LaYMn2Os2P4 (C222) / MACE-MPA-0 (machine-learned potential) / bulk modulus: 115 GPa
Sr2ScNbO6 (Fm-3m) / DFT (PBEsol) / bulk modulus: 164 GPa